Crystal  Method  Remark  Cahill minimum lattice thermal conductivity at 300 K [W/m·K]  Cahill minimum lattice thermal conductivity κ$_{min}$ at high temperature [W/m·K]  Longitudinal sound velocity [km/s]  Shear sound velocity [km/s]
non-crystalline Si$_{0.85}$Al$_{0.15}$O$_{0.733}$N$_{0.794}$  r2SCAN+rVV10  a learned potential made the glass  1.5  2.0  8.74  4.96